{"formula": "TaWSe4", "sg": "C2/m", "case": "sheet, 1 layer", "xc": "LDA", "work function [eV]": 5.59}
{"formula": "HgS", "sg": "P63mc", "case": "(10-10) surface, 10.8 Å film", "xc": "LDA", "work function [eV]": 5.11}